Q: What does r²SCAN+rVV10 give for VS₂ (C2/m)?
A: The magnetisation is 0.21 T and the spin polarisation at Fermi level is 39 %.

Q: What does r²SCAN give for PbPa₂F₁₁ (Ibam)?
A: The magnetisation is 0.044 T and the spin polarisation at Fermi level is 100 %.

Task: estimate the r²SCAN+U result for Rb₃MoF₆ (P2₁/c).
Answer: magnetisation 0.18 T

Task: estimate the r²SCAN result for ScHf₂Zn (I4/mmm).
Answer: magnetisation 0.017 T and spin polarisation at Fermi level -16 %

Q: What does r²SCAN give for Hf3Mn8Al (Cm)?
A: The magnetisation is 0.010 T and the spin polarisation at Fermi level is -9 %.

Task: estimate the r²SCAN+rVV10 result for CeOBr (P4/nmm).
Answer: magnetisation 0.19 T

Task: estimate the r²SCAN+rVV10 result for K₆TcAs₄ (P6₃mc).
Answer: magnetisation 0.032 T and spin polarisation at Fermi level 100 %

Q: What does r²SCAN give for Am₂PoO₂ (I4/mmm)?
A: The magnetisation is 1.30 T and the spin polarisation at Fermi level is 100 %.

Q: What does r²SCAN give for Sc₆Co₅Zn (Immm)?
A: The magnetisation is 0.15 T and the spin polarisation at Fermi level is 25 %.

Q: What does r²SCAN give for Rb₂Mg₃NbF₁₂ (R3̄m)?
A: The magnetisation is 0.042 T.

Task: estimate the r²SCAN result for NaCe₄S₅ (I4/m).
Answer: magnetisation 0.11 T and spin polarisation at Fermi level 16 %

Task: estimate the r²SCAN+U result for CuNiFeF6 (P42nm).
Answer: magnetisation 0.34 T

Task: estimate the r²SCAN result for Ag2ScF6 (Pnnm).
Answer: magnetisation 0.080 T and spin polarisation at Fermi level -100 %

Task: estimate the r²SCAN result for CrNiRu3 (P21/m).
Answer: magnetisation 0.11 T and spin polarisation at Fermi level -3 %

Q: What does r²SCAN give for Ba4Ag2Ga (R-3m)?
A: The magnetisation is 0.016 T and the spin polarisation at Fermi level is -7 %.

Task: estimate the r²SCAN result for VFe4Ir (F-43m).
Answer: magnetisation 1.33 T and spin polarisation at Fermi level -73 %

Task: estimate the r²SCAN+U result for Li₂CrVO₄ (P2/m).
Answer: magnetisation 0.16 T

Task: estimate the r²SCAN+U result for SrWF₆ (R3̄).
Answer: magnetisation 0.17 T

Q: What does r²SCAN+rVV10 give for C₁₅H₁₅Hf (P6₃/m)?
A: The magnetisation is 0.043 T.

Task: estimate the r²SCAN result for YSc₂Ga (P4/mmm).
Answer: magnetisation 0.054 T and spin polarisation at Fermi level 16 %

Q: What does r²SCAN+U give for NaFe₃Al₆Si₆O₂₁(BO₃)₃F (R3m)?
A: The magnetisation is 0.11 T.

Q: What does r²SCAN+U+rVV10 give for AgCu2PdCl6 (P-1)?
A: The magnetisation is 0.056 T and the spin polarisation at Fermi level is 100 %.

Task: estimate the r²SCAN+U result for Cs₂Ni₃VF₁₂ (R3̄m).
Answer: magnetisation 0.13 T

Task: estimate the r²SCAN result for Pd₁₂Ag₃Sb (P4/mmm).
Answer: magnetisation 0.040 T and spin polarisation at Fermi level -13 %